At the rev-vdW-DF2 level, the band of the O-H stretch of hydrogen-bonded OH bonded to Si (9 modes per cell) on (0001)-oriented β-Si3N4 with 6.0 OH and 6.0 NH surface species per nm² (in-plane cell area of 1.5 nm²) shows an average length of the stretching bonds of 0.985 Å.